crystal; symmetry; system; theory; remark; result
hexagonal AlZr4C2Sb; P-6m2; (11-20) surface, 5.0 Å film; LDA; -; DOS within ~0.2 eV of E_F 0.657 states/eV per atom
orthorhombic Zr2O; Pnnm; (110) surface, 11.4 Å film; PBEsol; -; DOS within ~0.2 eV of E_F 0.728 states/eV per atom
V8Cr; I4/mmm; (101) surface, 11.1 Å film; r2SCAN; -; DOS within ~0.2 eV of E_F 1.349 states/eV per atom
tetragonal Ga2AgPt2; P4/mbm; (100) surface, 11.1 Å film; TASK; -; DOS within ~0.2 eV of E_F 0.256 states/eV per atom
rhombohedral cobalt; R-3m; (0001) surface, 6.7 Å film; LDA; -; "DOS within ~0.2 eV of E_F 1.390 states/eV per atom; largest single-site spin moment (m_max) 1.842 Bohr magnetons"
hexagonal ZnAuLa2Si2; P-6m2; (11-20) surface, 6.4 Å film; r2SCAN; -; DOS within ~0.2 eV of E_F 0.506 states/eV per atom
La3Te2S; P-3m1; (11-20) surface, 8.6 Å film; r2SCAN; -; DOS within ~0.2 eV of E_F 0.669 states/eV per atom
tetragonal Ga2PdCaGe; I4mm; (100) surface, 4.1 Å film; PBEsol+SOC; doubtful; DOS within ~0.2 eV of E_F 0.486 states/eV per atom